Simulation summary

formula & space group & case & functional & remark & surface energy [J/m2] \\
\hline
rhombohedral MgNi$_2$Cu$_3$ & R$\bar{3}$m, no. 166 & (0001) facet, film thickness 18.8 Å & HSE06 & doubtful: it includes the strain energy of another functional's geometry & 1.1 \\
orthorhombic ZrTa$_2$C & Cmmm, no. 65 & (1 0 0) facet, film thickness 7.2 Å & HSE06 & doubtful: it includes the strain energy of another functional's geometry & 2.4 \\
trigonal BaSc$_2$S$_3$ & P$\bar{3}$m1, no. 164 & (11$\bar{2}$0) facet, film thickness 5.7 Å & HSE06 & doubtful: it includes the strain energy of another functional's geometry & 0.8 \\
tetragonal MnFe$_2$CoNi$_2$ & P4mm, no. 99 & (1 1 0) facet, film thickness 5.2 Å & PBEsol & - & 2.9 \\
cubic Mn & Pm$\bar{3}$n, no. 223 & (1 1 1) facet, film thickness 4.1 Å & MEAM (force field) & - & 1.6 \\
orthorhombic Mg$_2$CdS$_3$ & Fdd2, no. 43 & (0 1 0) facet, film thickness 12.1 Å & PBEsol & - & 0.5 \\
tetragonal ordered Mg$_{0.2}$Cd$_{0.8}$O & I4/m, no. 87 & (0 0 1) facet, film thickness 9.2 Å & r2SCAN & - & 0.8 \\
monoclinic Mg$_2$CdTe$_3$ & Cc, no. 9 & (0 1 0) facet, film thickness 20.5 Å & HSE06 & - & 0.3 \\
cubic MgZrRhIn & F$\bar{4}$3m, no. 216 & (1 1 0) facet, film thickness 4.6 Å & r2SCAN & - & 1.4 \\
tetragonal Zr$_4$NiBi$_2$ & I4/mcm, no. 140 & (1 0 1) facet, film thickness 4.6 Å & r²SCAN+rVV10 & doubtful: it includes the strain energy of another functional's geometry & 1.4 \\
trigonal Pt$_2$AuZn$_7$ & P3m1, no. 156 & (11$\bar{2}$0) facet, film thickness 8.5 Å & vdW-DF3-opt1 & doubtful: it includes the strain energy of another functional's geometry & 1.0 \\
tetragonal Mg$_4$ScSe$_5$ & I4/mmm, no. 139 & (1 0 0) facet, film thickness 5.8 Å & PET-MAD-S 1.6 (machine-learned potential) & - & 1.0 \\
orthorhombic Ag$_5$Cu$_4$ & Fmm2, no. 42 & (0 1 0) facet, film thickness 11.8 Å & r²SCAN+SOC & doubtful: it includes the strain energy of another functional's geometry & 1.1 \\
orthorhombic WP & - & (0 1 0) facet, film thickness 6.5 Å & PET-OMat-S (machine-learned potential) & - & 1.9 \\
YRh2B2C & I4/mmm & (100) surface, 7.5 Å film & HSE06 & doubtful: it includes the strain energy of another functional's geometry & 2.0 \\
orthorhombic TiRu$_6$Si$_5$ & Cmmm, no. 65 & (0 1 0) facet, film thickness 12.4 Å & PET-OMat-S (machine-learned potential) & - & 1.6 \\
trigonal Zn$_2$InSb$_2$ & P$\bar{3}$m1, no. 164 & (11$\bar{2}$0) facet, film thickness 6.5 Å & HSEsol+SOC & doubtful: it includes the strain energy of another functional's geometry & 0.5 \\
SrSi2-type BaSi$_2$ & - & (0 0 1) facet, film thickness 5.0 Å & HSE06 & doubtful: it includes the strain energy of another functional's geometry & 0.8 \\
trigonal ordered Mg$_{0.25}$Zn$_{0.75}$S$_{0.75}$Se$_{0.25}$ & P3m1, no. 156 & (11$\bar{2}$0) facet, film thickness 9.7 Å & HSE06 & - & 0.4 \\
orthorhombic ZrNb$_2$Mo$_2$ & Cmcm, no. 63 & (0 0 1) facet, film thickness 9.3 Å & HSE06 & doubtful: it includes the strain energy of another functional's geometry & 2.3 \\
cubic Li$_2$PtAl & F$\bar{4}$3m, no. 216 & (1 1 0) facet, film thickness 8.5 Å & r2SCAN & - & 1.1 \\
monoclinic PtNiCu$_2$Al$_6$ & Cm, no. 8 & (0 1 0) facet, film thickness 8.3 Å & r2SCAN & - & 1.4 \\
YCuAs2 & I4/mmm & (100) surface, 5.8 Å film & PBEsol & - & 1.4 \\
triclinic Ni$_2$SeTe$_2$ & P$\bar{1}$, no. 2 & (0 1 0) facet, film thickness 10.6 Å & r2SCAN & - & 0.6 \\